Calculated properties

## near-interface N dangling bond with three Ga back bonds for Si3N4 on polar-oriented Al0.25Ga0.75N, depth 1.0 Å in the Al0.25Ga0.75N, N-polar (000-1) face against Si3N4, interface 2
HSE06 hybrid DFT results
remark: one site in one model; this method failed its lab check on Si and SiC
transition level above valence band of Al0.25Ga0.75N (0/-1): 1.59 eV

## a Ga dangling bond (backed by three N) near the interface of Al2O3 on Al0.25Ga0.75N(0001), 0.8 Å into the Al0.25Ga0.75N from interface 1, the Ga face, (0001), of Al0.25Ga0.75N against Al2O3
TASK results
remark: one site in one model; the same calculation in HSE06 failed its lab check on Si and SiC
transition level above valence band of Al0.25Ga0.75N (+1/0): 2.52 eV
transition level above valence band of Al0.25Ga0.75N (0/-1): 3.13 eV